Simulation summary

formula, space group, theory, remark, net magnetic moment μ [μB per atom]
tetragonal BeIr2Si, No. 123, DFT (r2SCAN), -, 0.0
trigonal N2Pb2Sc3, No. 164, DFT (r2SCAN), -, 0.0
MnNi, Imma, DFT (r2SCAN), -, 0.0
rhombohedral KLaTe2, No. 166, r2SCAN+rVV10, -, 0.0
orthorhombic Li5MgNaTe4, No. 63, r2SCAN+rVV10, -, 0.0
cubic N4SnZr2, No. 227, r2SCAN+rVV10, -, 0.0
Ho6Ni13Ga3, P-3m1, DFT (r2SCAN), 4f moments left out, 0.0
Gd4NiSi3O13, P63, DFT (r2SCAN), the magnetic order is undecided, 0.1
AgBe6Au11O24, Cm, r2SCAN+rVV10, -, 0.0
rhombohedral Bi2In13Se21, No. 148, r2SCAN+rVV10, -, 0.0
orthorhombic CuInS4Si, No. 63, r2SCAN+rVV10, -, 0.0
orthorhombic Ni23Pt19, No. 65, DFT (r2SCAN), the magnetic order is undecided, 0.6
monoclinic Al3CuLa, No. 11, DFT (r2SCAN), -, 0.0
Pb8Cr7OsO32, P1, DFT (r2SCAN), the magnetic order is undecided, 0.0
tetragonal InLiMg14S14Se2, No. 123, hybrid DFT (HSE06), -, 0.0
orthorhombic F7HgSb, No. 62, r2SCAN+rVV10, -, 0.0
Li10PbHg5Sn4Te20, I-4, r2SCAN+rVV10, -, 0.0
rhombohedral Ca2GeP4Sn3, No. 166, DFT (r2SCAN), -, 0.0
orthorhombic BeNNa, No. 64, r2SCANh, -, 0.0
monoclinic Ag16Ca7PtTe16, No. 12, HSEsol, -, 0.0
rhombohedral InNa2S4Sc, No. 166, DFT (r2SCAN), -, 0.0
Cs4MgAl3Si4, P-42m, DFT (r2SCAN), -, 0.0
monoclinic AgCsS3Te, No. 14, r2SCAN+rVV10, -, 0.0
orthorhombic silicon(IV) selenide (SiSe2), No. 33, DFT (r2SCAN), -, 0.0
TiCl2, P63/mmc, HSE06+D3, -, 0.0
BaCu3, P-3, DFT (r2SCAN), -, 0.0
tetragonal Ni2ZnZr3, No. 123, DFT (r2SCAN), -, 0.0
Ru2MnIn, I4/mmm, DFT (r2SCAN), the magnetic order is undecided, 0.9
cubic AlIrOsZr, No. 216, DFT (r2SCAN), -, 0.0
monoclinic Ca23O32RbTaZr3, No. 8, r2SCAN0, -, 0.0
cubic Ba4NpO12Sc3, No. 229, DFT (r2SCAN), the magnetic order is undecided, 0.1
cubic IrPRh, No. 225, DFT (r2SCAN), -, 0.0